Al2CuGaNi2 in P-3m1, no. 164 by r²SCAN → mass density 6.96 g/cm3, formation energy with respect to competing phases 52 meV per atom, E_coh 4.31 eV atom⁻¹, density of states at the Fermi energy 0.26 per eV per atom
NdCuGe in P63/mmc by r²SCAN → mass density 7.47 g/cm3, formation energy with respect to competing phases -66 meV per atom, density of states at the Fermi energy 0.31 per eV per atom